At the r2SCAN+rVV10 level, Sc-doped wurtzite AlN with Sc on 41.7% of cation sites (zero stress, single Al28Sc20N48 SQS, lowest-energy unconstrained switching path found, 48 f.u. reversed) shows a saddle-point volume per cation site of 22.57 Å3, a (c/a)_TS of 1.278 and a calculated band gap (at the transition state) of 1.8 eV. According to r2SCAN+rVV10, Cr-doped polar orthorhombic Hf0.5Zr0.5O2 (Pca2₁) with Cr on 6.25% of cation sites and charge-compensating vacancies on 1.56% of O sites (zero stress, single Hf15Zr15Cr2O63 SQS, lowest-energy unconstrained switching path found, 32 f.u. reversed) (remark: the saddle is unconfirmed) has a saddle-point volume per cation site of 33.37 Å3 and a calculated band gap (at the transition state) of 1.8 eV. At the r2SCAN+rVV10 level, Lu-doped wurtzite GaN with Lu on 41.7% of cation sites (cell and ions relaxed to zero stress, single Ga28Lu20N48 SQS cell) shows a volume/cation of 26.52 Å3, a c/a lattice parameter ratio of 1.551 and a u_avg (wurtzite internal parameter) of 0.3901. At the r2SCAN+rVV10 level, wurtzite GaN with As on 8.33% of the anion sites (stress-free, Ga48N44As4 cell) shows a volume/cation of 24.04 Å3, a c/a lattice parameter ratio of 1.629 and a u_avg (wurtzite internal parameter) of 0.3766. According to r2SCAN+rVV10, La-doped polar orthorhombic ZrO2 (Pca2₁) with La on 6.25% of cation sites and charge-compensating vacancies on 1.56% of O sites ((001)-oriented film at +1% biaxial strain, single Zr30La2O63 special quasirandom structure) has a volume/cation of 35.05 Å3, a d_polar, anion average, referenced to fluorite sites of 0.263 Å and a mean in-plane stress (tensile positive) of 3.9 GPa. At the r2SCAN+rVV10 level, polar orthorhombic (Pca21) HfO2 with uncompensated vacancies on 4.69% of the O sites (stress-free, Hf32O61 cell, uniform polarization reversal with the polar and spacer layers swapping roles) shows a saddle-point volume per cation site of 32.95 Å3 and a calculated band gap (at the transition state) of 1.5 eV. At the r2SCAN+rVV10 level, aluminum- and cerium-doped Pca2_1 Hf0.5Zr0.5O2 with the two dopants on 6.25% and 3.12% of the cation sites respectively and 1.56% of the O sites vacant for charge compensation (zero stress, single Zr15Hf14Al2CeO63 SQS, lowest-energy unconstrained switching path found, 32 f.u. reversed) shows a saddle-point volume per cation site of 33.57 Å3 and a calculated band gap (at the transition state) of 2.2 eV. At the r2SCAN+rVV10 level, wurtzite-structure AlN containing 4.17 at.% magnesium and 4.17 at.% hafnium relative to total cations (cell and ions relaxed to zero stress, single Al44Mg2Hf2N48 SQS cell) shows a volume/cation of 21.25 Å3, a c/a lattice parameter ratio of 1.592 and a u_avg (wurtzite internal parameter) of 0.3834. According to r2SCAN+rVV10, wurtzite AlN with Cr on 25% of the cation sites (stress-free, one quasi-random Al36Cr12N48 cell, uniform polarization reversal through the layered hexagonal structure) (remark: an electronic state is unsure) has a saddle-point volume per cation site of 20.27 Å3 and a (c/a)_TS of 1.315. According to r2SCAN+rVV10, Er-doped wurtzite GaN with Er on 8.33% of cation sites (zero stress, single Ga44Er4N48 SQS, lowest-energy unconstrained switching path found, 48 f.u. reversed) (remark: 4f levels left out) has a saddle-point volume per cation site of 24.08 Å3, a (c/a)_TS of 1.642 and a calculated band gap (at the transition state) of 2.1 eV. At the r2SCAN+rVV10 level, polar orthorhombic (Pca21) HfO2 with Ti on 12.5% of the cation sites (stress-free, one quasi-random Hf28Ti4O64 cell) shows a volume/cation of 32.54 Å3 and a d_polar, anion average, referenced to fluorite sites of 0.281 Å. At the r2SCAN+rVV10 level, polar orthorhombic (Pca21) HfO2 with Ba on 3.12% of the cation sites and compensating vacancies on 1.56% of the O sites ((111) film at -2% biaxial strain, one quasi-random Hf31BaO63 cell, lowest unconstrained path found for polarization reversal in 32 formula units) shows a saddle-point volume per cation site of 32.93 Å3 and a calculated band gap (at the transition state) of 4.5 eV. At the r2SCAN+rVV10 level, polar o-Hf0.5Zr0.5O2 with 6.25% of the cations replaced by Ce ((001)-oriented film at +1% biaxial strain, single Hf15Zr15Ce2O64 special quasirandom structure) shows a volume/cation of 34.46 Å3, a d_polar, anion average, referenced to fluorite sites of 0.270 Å and a mean in-plane stress (tensile positive) of 4.4 GPa. According to r2SCAN+rVV10, Pca2₁ Hf0.75Zr0.25O2 (zero stress, single Hf24Zr8O64 SQS, homogeneous polarization switching via Pbcm, O ions crossing the cation planes) has a saddle-point volume per cation site of 32.45 Å3 and a calculated band gap (at the transition state) of 4.8 eV. At the r2SCAN+rVV10 level, In-doped wurtzite Ga0.75Sc0.25N with In on 2.08% of cation sites (stress-free, single Ga35Sc12InN48 special quasirandom structure, collective polarization reversal through the hexagonal-BN-like intermediate) shows a saddle-point volume per cation site of 23.23 Å3, a (c/a)_TS of 1.338 and a calculated band gap (at the transition state) of 2.0 eV. According to r2SCAN+rVV10, P21/c Hf0.5Zr0.5O2 with 6.25% of the cations replaced by Si (on a (001) polar-phase template at -3% epitaxial strain, in its own energetically favored orientation, one Hf15Zr15Si2O64 quasirandom configuration) (remark: the monoclinic phase is strongly distorted) has a volume/cation of 33.61 Å3 and a mean in-plane stress (tensile positive) of -8.1 GPa.